According to optB88-vdW, GeLuScTiO₆ (R3, #146) has a GeSc₂TiO₆–GeLu₂TiO₆ mixing energy (R3 endmembers as reference) of -8.787 meV atom⁻¹.